Calculated properties

crystal; symmetry; method; result
BaAuGaGe2; I-4m2; DFT (r2SCAN); "Ba 5d partial density of states at the Fermi level per eV per Ba atom 0.17; Au 5d partial density of states at the Fermi level per eV per Au atom 0.081; Ga 4s partial density of states at the Fermi level per eV per Ga atom 0.087; Ga 4p partial density of states at the Fermi level per eV per Ga atom 0.13; Ge 4s partial density of states at the Fermi level per eV per Ge atom 0.031; Ge 4p partial density of states at the Fermi level per eV per Ge atom 0.28"
petedunnite (CaZnSi2O6); C2/c; DFT (r2SCAN); "elastic constant C11 209 GPa; elastic constant C12 80.2 GPa; elastic constant C13 72.6 GPa; elastic constant C22 169 GPa; elastic constant C23 79.0 GPa; elastic constant C33 269 GPa"